With DD-PBE0 on HSE06 geometries, we obtain for Pd_Al in AlN (charge +2, spin 1/2, about Cs symmetry, nucleus: Al with 4 N at 1.87 to 1.96 Å, 3.21 Å from the atom with the most spin, mean of 2 alike) (remark: the isotropic part lacks core polarization) an isotropic ²⁷Al hyperfine coupling a of 4.19 MHz and an axial ²⁷Al hyperfine coupling b (A∥ = a + 2b) of 0.65 MHz. Calculations on Ta_Al in α-Al₂O₃ (charge -3, spin 1/2, about C1 symmetry, nucleus: Al with 3 O at 1.83 to 1.93 Å, 2.54 Å from the atom with the most spin) with DD-PBE0 on HSE06 geometries (remark: this charge is never the stable one; the isotropic part lacks core polarization) yield an isotropic ²⁷Al hyperfine coupling a of -20.3 MHz and an axial ²⁷Al hyperfine coupling b (A∥ = a + 2b) of 4.48 MHz.